{"compound": "MnIr2Si", "space_group": "Fm-3m", "method": "SevenNet-0 (machine-learned potential)", "lowest zone-centre optic mode frequency (negative when imaginary) [1/cm]": 57.49}
{"compound": "tetragonal sodium erbium oxide NaErO2", "space_group": "I4_1/amd", "method": "MACE-MPA-0 (machine-learned potential)", "lowest zone-centre optic mode frequency (negative when imaginary) [1/cm]": 94.47}
{"compound": "monoclinic C2H6Cd", "space_group": "P2_1/c", "system": "at 4 GPa", "method": "r2SCAN+D3(BJ)", "lowest zone-centre optic mode frequency (negative when imaginary) [1/cm]": 38.59}
{"compound": "orthorhombic intermetallic Ta3W2Mo3", "space_group": "Pmmm", "method": "EAM (force field)", "lowest zone-centre optic mode frequency (negative when imaginary) [1/cm]": 103.3}
{"compound": "monoclinic yttrium lead germanide Y4Pb5Ge", "space_group": "C2/m", "method": "PET-MAD-S 1.6 (machine-learned potential)", "lowest zone-centre optic mode frequency (negative when imaginary) [1/cm]": -30.03}
{"compound": "orthorhombic intermetallic Fe3Co3PdNi5", "space_group": "Pmm2", "method": "PET-OMat-S (machine-learned potential)", "lowest zone-centre optic mode frequency (negative when imaginary) [1/cm]": 102.5}
{"compound": "Hf2FeCo", "space_group": "P4/mmm", "method": "MACE-MPA-0 (machine-learned potential)", "lowest zone-centre optic mode frequency (negative when imaginary) [1/cm]": 71.13}
{"compound": "hexagonal intermetallic WFe5", "space_group": "P-62m", "method": "EAM (force field)", "lowest zone-centre optic mode frequency (negative when imaginary) [1/cm]": 73.13}